DFT results

r2SCAN run on non-crystalline In-Ga oxide of metal composition In:Ga = 3:1, In atom (bonded to 6 O at 2.07 to 2.52 Å), quenched sample no. 2, free of defects (remark: such values missed their lab check, which had only other elements; a learned potential made the glass; the sign means little, as η is near 1) finished: ¹¹⁵In C_Q = -287 MHz, quadrupole asymmetry parameter η = 0.97
HSE06 on r2SCAN geometries run on reduced-density amorphous InGaZnO4 (ρ = 5.24 g cm⁻³), In atom (bonded to 5 O at 2.05 to 2.23 Å), quenched sample no. 8, free of defects (remark: such values missed their lab check, which had only other elements; a learned potential made the glass) finished: ¹¹⁵In C_Q = 256 MHz
LAK on r2SCAN geometries run on amorphous mixed oxide of indium, gallium and zinc in the atomic proportions 4:2:3, In atom (bonded to 5 O at 2.01 to 2.23 Å), quenched sample no. 4, free of defects (remark: such values missed their lab check, which had only other elements; a learned potential made the glass) finished: ¹¹⁵In C_Q = -227 MHz
r2SCAN run on amorphous mixed oxide of indium, gallium and zinc in the atomic proportions 2:1:1, In atom (bonded to 5 O; 3.00 Å from the defect) at interstitial H (charge -1; as a hydroxyl; nearest metals In at 2.5 Å, Zn at 2.6 Å, Ga at 2.6 Å, In at 2.6 Å and In at 3.0 Å) (remark: such values missed their lab check, which had only other elements; a learned potential made the glass; it may ionize in a larger cell; metals trap two of the electrons, and in HSE06 such forms are almost never as stable as charge +1; includes a lasting rearrangement of the glass) finished: ¹¹⁵In C_Q = -147 MHz, quadrupole asymmetry parameter η = 0.67
LAK on r2SCAN geometries run on amorphous mixed oxide of indium, gallium and zinc in the atomic proportions 10:1:1, In atom (bonded to 6 O at 2.10 to 2.26 Å) (the lower in coupling of 2 such), quenched sample no. 1, free of defects (remark: such values missed their lab check, which had only other elements; a learned potential made the glass; the sign means little, as η is near 1) finished: ¹¹⁵In C_Q = 175 MHz
LAK on r2SCAN geometries run on In2O3 (amorphous), In atom (bonded to 5 O at 2.05 to 2.37 Å), quenched sample no. 4, free of defects (remark: such values missed their lab check, which had only other elements; a learned potential made the glass) finished: ¹¹⁵In C_Q = -323 MHz
r2SCAN run on amorphous mixed oxide of indium, gallium and zinc in the atomic proportions 3:1:1, In atom (bonded to 5 O at 2.07 to 2.20 Å), quenched sample no. 1, free of defects (remark: such values missed their lab check, which had only other elements; a learned potential made the glass) finished: ¹¹⁵In C_Q = 199 MHz, quadrupole asymmetry parameter η = 0.27
HSE06 on r2SCAN geometries run on amorphous mixed oxide of indium, gallium and zinc in the atomic proportions 5:1:6, In atom (bonded to 6 O at 2.08 to 2.24 Å), quenched sample no. 3, free of defects (remark: such values missed their lab check, which had only other elements; a learned potential made the glass) finished: ¹¹⁵In C_Q = -90 MHz
LAK on r2SCAN geometries run on amorphous mixed oxide of indium, gallium and zinc in the atomic proportions 4:1:1, In atom (bonded to 5 O at 2.05 to 2.31 Å), quenched sample no. 1, free of defects (remark: such values missed their lab check, which had only other elements; a learned potential made the glass) finished: ¹¹⁵In C_Q = 227 MHz
r2SCAN run on amorphous mixed oxide of indium, gallium and zinc in the atomic proportions 1:2:1, In atom (bonded to 6 O; 3.00 Å from the defect) at interstitial H (charge +1; as a hydroxyl; nearest metals Ga at 2.4 Å, In at 2.6 Å, In at 2.7 Å, In at 2.9 Å and In at 3.0 Å) (remark: such values missed their lab check, which had only other elements; a learned potential made the glass) finished: ¹¹⁵In C_Q = -279 MHz, quadrupole asymmetry parameter η = 0.57
HSE06 on r2SCAN geometries run on amorphous mixed oxide of indium, gallium and zinc in the atomic proportions 3:1:2, In atom (with a share of the trapped electrons; neighbours O at 2.15, 2.16, 2.22 and 2.31 Å; nearest metal In at 2.82 Å; 2.38 Å from the defect) at interstitial H (charge -1; as a hydroxyl; nearest metals Zn at 2.3 Å, In at 2.4 Å, In at 2.7 Å, In at 2.8 Å and In at 3.0 Å) (remark: such values missed their lab check, which had only other elements; a learned potential made the glass; metals trap two of the electrons, and in HSE06 such forms are almost never as stable as charge +1; includes a lasting rearrangement of the glass) finished: ¹¹⁵In C_Q = 235 MHz, quadrupole asymmetry parameter η = 0.43
HSE06 on r2SCAN geometries run on non-crystalline In-Zn oxide of metal composition In:Zn = 1:1, In atom (bonded to 5 O; to 6 O without the defect; 2.69 Å from the defect) at an O vacancy (charge 0; the missing O was bonded to 3 In; nearest metals In at 1.8 Å, In at 1.9 Å, In at 2.7 Å, Zn at 3.0 Å and Zn at 3.3 Å) (remark: such values missed their lab check, which had only other elements; a learned potential made the glass) finished: ¹¹⁵In C_Q = 179 MHz
LAK on r2SCAN geometries run on amorphous mixed oxide of indium, gallium and zinc in the atomic proportions 5:1:3, In atom (bonded to 4 O and 1 H; to 5 O without the defect; 2.03 Å from the defect) at interstitial H (charge -1; as H on metal; nearest metals In at 2.0 Å, In at 2.0 Å, Zn at 2.4 Å, Zn at 2.8 Å and In at 3.6 Å) (remark: such values missed their lab check, which had only other elements; a learned potential made the glass; usually not the lowest form at this charge) finished: ¹¹⁵In C_Q = -159 MHz
HSE06 on r2SCAN geometries run on amorphous In-Ga-Zn oxide (In:Ga:Zn = 1:4:1), In atom (bonded to 5 O and 1 H; to 6 O without the defect; 1.99 Å from the defect) at interstitial H (charge -1; as H on metal; nearest metals In at 1.9 Å, In at 2.0 Å, Zn at 2.8 Å, In at 2.9 Å and Ga at 3.2 Å) (remark: such values missed their lab check, which had only other elements; a learned potential made the glass; usually not the lowest form at this charge) finished: ¹¹⁵In C_Q = 187 MHz
HSE06 on r2SCAN geometries run on amorphous In-Ga-Zn oxide (In:Ga:Zn = 2:1:2), In atom (bonded to 5 O at 2.04 to 2.37 Å), defect-free, quenched sample 4 (remark: such values missed their lab check, which had only other elements; a learned potential made the glass) finished: ¹¹⁵In C_Q = -134 MHz
HSE06 on r2SCAN geometries run on amorphous mixed oxide of indium, gallium and zinc in the atomic proportions 1:1:2, In atom (bonded to 6 O; 2.35 Å from the defect) at an O vacancy holding one H (charge +1; as H on metal; the missing O was bonded to 3 In and 1 Zn; nearest metals Zn at 1.9 Å, In at 2.2 Å, In at 2.3 Å, In at 2.7 Å and Zn at 3.6 Å) (remark: such values missed their lab check, which had only other elements; a learned potential made the glass; includes a lasting rearrangement of the glass) finished: ¹¹⁵In C_Q = -195 MHz